Q: What does r2SCAN+rVV10 give for the reaction O-H* + WCl5 → O-WCl4* + HCl (first ligand exchange) on α-cristobalite SiO2(101) with 4.9 single silanols per nm² (1.63 nm² cell) (remark: this method missed its lab check on barriers; a higher saddle may lie on the way; no saddle was found)?
A: The E$_a$ from the start of the path is 0.67 eV and the energetic span δE, max(E$_j$ − E$_i$) with state j after state i, desorption included is 0.67 eV.

Task: estimate the HSE06-D3(BJ)//r2SCAN+rVV10 result for the etch step (*Si)2(*SiH)SiBr + HF(g) → (*Si)2SiBrF + *SiH2 (HF breaking the Si-Si dimer bond) on Si(100)-(2×1):H with one H per dimer atom (in-plane cell area of 1.18 nm²) (remark: r2SCAN+rVV10 missed its lab check on barriers).
Answer: activation energy from the adsorbed state 1.85 eV, barrier height relative to the separated reactants 1.56 eV and reverse barrier height 2.59 eV